Calculated properties

formula & symmetry & method & result \\
\hline
Li2W5S12 & P2 & the study of doping limits (r2SCAN+rVV10, against HSE06's band edges) & p-type Fermi level limit above E$_v$ 0.47 eV; n-type doping limit below the CBM 0.94 eV; lower of the two doping limits, each measured into the gap from its band edge 0.47 eV \\
KYMgGe$_2$Se$_6$ & P312 & the study of doping limits (r2SCAN+rVV10, against HSE06's band edges) & p-type Fermi level limit above E$_v$ 1.17 eV \\
Hg$_6$SiSe$_8$ & P-42m & the study of doping limits (r2SCAN+rVV10, against HSE06's band edges) & p-type Fermi level limit above E$_v$ 0.28 eV; n-type doping limit below the CBM -0.47 eV \\
CdIn3GeN5 & C2221 & the study of doping limits (r2SCAN, against HSE06's band edges) & p-type Fermi level limit above E$_v$ 2.05 eV; n-type doping limit below the CBM -1.86 eV \\
RuSO$_4$ & Cmcm & the study of doping limits (r2SCAN, against HSE06's band edges) & p-type Fermi level limit above E$_v$ -1.99 eV; n-type doping limit below the CBM 2.71 eV \\
Ge$_5$Si & Cmc2$_1$ & the study of doping limits (r2SCAN, against HSE06's band edges) & p-type Fermi level limit above E$_v$ -1.69 eV; n-type doping limit below the CBM -0.65 eV \\
InGaO$_3$ & Pnma & the study of doping limits (r2SCAN, against HSE06's band edges) & p-type Fermi level limit above E$_v$ 1.02 eV; n-type doping limit below the CBM -1.79 eV \\
ilmenite NaBiO3 & R-3 & the study of doping limits (r2SCAN, against HSE06's band edges) & p-type Fermi level limit above E$_v$ 2.02 eV; n-type doping limit below the CBM -1.50 eV \\